{"formula": "gaseous GeF(hmds)", "case": "name: (bis(trimethylsilyl)amido)fluorogermanium", "xc": "G0W0@ωB97X-D3(BJ)//ωB97X-D3(BJ)", "remark": "not checked against measurements", "ionisation energy of occupied level 22, counted from the highest, degenerate levels grouped [eV]": 22.0, "ionisation energy of occupied level 23, counted from the highest, degenerate levels grouped [eV]": 22.8, "ionisation energy of occupied level 24, counted from the highest, degenerate levels grouped [eV]": 25.2, "ionisation energy of occupied level 25, counted from the highest, degenerate levels grouped [eV]": 34.9}